Calculated properties

Crystal  Space group  Case  Functional  Result
Pt3In3BC  Amm2  -  MACE-MPA-0 (machine-learned potential)  V/N 22.2 Å³/atom
Mg6ZnSe7  R-3m  -  SevenNet-0 (machine-learned potential)  V/N 20.7 Å³/atom
indium gallium aluminum phosphide (In2Ga2AlP5)  Cm  -  GGA-PBEsol  unit-cell parameter a 13.18 Å; b 3.966 Å; unit-cell parameter c 9.725 Å; D_calc 4.135 g/cm³; average nearest-neighbor distance 2.390 Å; lattice angle β of the conventional cell 119.5 °
NbSSe  P3m1  +2.4% biaxial strain in the (0001) plane, other dimensions held  PBE+D3(BJ)  computed band gap 0.00 eV